DFT results

cubic NbPt3 in Pm-3m, +1% biaxial strain in the (001) plane by r2SCAN+SOC -> density of states within about 0.2 eV of the Fermi level 1.297 states/eV per atom, mean Fermi velocity 2.267 10⁵ m/s, energy relative to the unstrained cell 2.843 meV/atom, mean in-plane stress, positive in tension 2.856 GPa